Computed values

Crystal  Space group  Case  Theory  Surface energy [J/m²]
monoclinic Hf1 La1 O6 Sr1 Y1(001) slab  P21  -  DFT-r2SCAN  1.19
Th2MnAl3  P63/mmc  (20-21) surface  DFT-r2SCAN  1.38